First-principles data

VCoGe (vanadium cobalt germanide) (P63/mmc), (0001)-plane biaxial strain: -1.6% by r²SCAN → lowest q = 0 optical phonon frequency ν_opt (minus sign if imaginary) -70.51 cm^-1
AgCuIn2Te4 (I-42m), -1% biaxial strain in the (001) plane by GGA-PBEsol → lowest q = 0 optical phonon frequency ν_opt (minus sign if imaginary) 36.05 cm^-1
Al2CO (R-3m), +3% biaxial strain in the (11-20) plane, other dimensions held by r²SCAN → lowest q = 0 optical phonon frequency ν_opt (minus sign if imaginary) 135.2 cm^-1
CsBaN3O6 (R3) by GGA-PBEsol → lowest q = 0 optical phonon frequency ν_opt (minus sign if imaginary) 37.07 cm^-1, mean clamped-ion dielectric constant 2.499, long-wavelength index of refraction (isotropic average) 1.581, birefringence (ne − no) 0.023